Calculated properties

Ir(111), with a quarter layer of O in fcc hollows (2×2), surface Ir atom (bonded to H and 9 Ir, and to Si of the adsorbate; 1.1 Å below the adsorbate-free surface's top heavy atom; one of 2 alike) beside reacted SiH3(NiPr2) (split into C6H14NSi (on Ir and O), 2 × H (on Ir) and OH (with O from the slab, with no bond to the surface)), coverage 0.98 per nm²
functional: PBEsol ΔSCF on r2SCAN+rVV10 geometries
remark: its lab check passed, but had no case like this; other products may be lower
Ir 4f7/2 core-electron binding energy (CEBE) from EF on a scale anchored to one measured line: 60.60 eV
Ir 4f7/2 binding energy shift relative to the substrate peak: -0.21 eV